Task: estimate the PET-OMAD-S (machine-learned potential) result for CuCo2AlO4 (C2/m) (at 3 GPa).
Answer: volume 9.6 Å³ per atom

Q: What does PBEsol give for PbAl2ZrO6 (P4/mmm)?
A: The formation energy is -2.60 eV per atom.

Q: What does PBEsol give for a two-dimensional structure of CdSSeSn (strained -1.6% along both in-plane axes)?
A: The electron affinity is 3.82 eV.

Q: What does SevenNet-0 (machine-learned potential) give for rhombohedral Co₂PtRuSi₈ (R3m) (under biaxial strain of -2% in the (0001) plane)?
A: The volume is 14.0 Å³ per atom.